Formula	Symmetry	Method	Energy of formation [eV/atom]
Al₂Pt₂LaMg	#164	r²SCAN	-1.03